Crystal; Space group; Case; Method; Remark; Result
CaNiAsN(100); P4/nmm, #129; 3.7 Å thick film; BEEF-vdW; -; density of states within about 0.2 eV of the Fermi level 0.182 states/eV per atom
Nb₄Co₃Rh; Fmm2, #42; -; r2SCAN; doubtful: the cell and its end members may not have kept one structure; energy of mixing from NbRh and NbCo in the Pmma structure 30.30 meV/atom
Mn₄Fe₂Pd₂Co₃Ni; I4mm, #107; -; r2SCAN; -; "density 8.386 g/cm³; mean distance to the nearest neighbour 2.507 Å; lattice constant a 4.147 Å; lattice constant c 17.96 Å; mean distance from Ni to its 12 nearest neighbours 2.655 Å; mean distance from Co to its 12 nearest neighbours 2.648 Å"
LaIrGe₂(001); Cmcm, #63; 8.7 Å thick film; r2SCAN+SOC; doubtful: it includes the strain energy of another functional's geometry; surface energy 1.13 J/m²
Sr₂CdPAs; Cmc2₁, #36; -; r2SCAN; -; volume 28.1 Å³ per atom
NbW₂MoS₈; Imm2, #44; substitutional Bi impurity at the W site (Bi_W), substituted fraction x = 1/4; r2SCAN+D3(BJ); -; substitution energy 5.76 eV
HfTiC2; P4/nmm; neutral C vacancy (next to 1 Hf and 5 Ti), 32-atom cell; PBEsol; -; density of states within about 0.4 eV of the Fermi level 0.225 states/eV per atom
CsHSe(010); P2₁/m, #11; 11.1 Å thick film; HSE06; -; electron affinity 1.36 eV
AgCu2Al4; R-3m; Zn substituting for Al (next to 12 Al), 1 in 16; r2SCAN+SOC; doubtful: it includes the strain energy of another functional's geometry; substitution energy 0.11 eV
Ir₂Co₈NiPt; C2, #5; -; MACE-MPA-0 (machine-learned potential); -; "shear modulus (Hill average) 112.9 GPa; Young's modulus (Hill average) 289.4 GPa; highest zone-centre vibration of the computed cell 226.4 cm⁻¹; energy of mixing from IrCo4Ni and IrCo4Pt in the C2 structure 3.599 meV/atom; Poisson's ratio (Hill average) 0.281; longitudinal speed of sound in a polycrystal 5.423 km/s"
Ca₂Al₃GaB₄O₁₄; R3, #146; -; BEEF-vdW; doubtful: it includes the strain energy of another functional's geometry; energy of mixing from CaAl2B2O7 and CaGa2B2O7 in the R-3c structure -0.282 meV/atom
IrCu₈(110); I4/mmm, #139; 10.8 Å thick film; r2SCAN; -; surface energy 1.72 J/m²
CuAl₇; Cm, #8; -; r2SCAN; -; density of states within about 0.4 eV of the Fermi level 0.333 states/eV per atom
K₂LiAg₃V₂O₈; P4̄, #81; -; LAK; doubtful: it includes the strain energy of another functional's geometry; formation energy -1.96 eV per atom
ScPd₂In₇; I4/mmm, #139; neutral In monovacancy (V_In) (4-fold site), 30-site supercell, all Δμ = 0 relative to the elemental phases; SevenNet-l3i5 (machine-learned potential); -; formation energy 0.78 eV
Pu₂Pd₂In; P4/mbm, #127; -; LDA; not the ground state; magnetic moment 2.13 μB per atom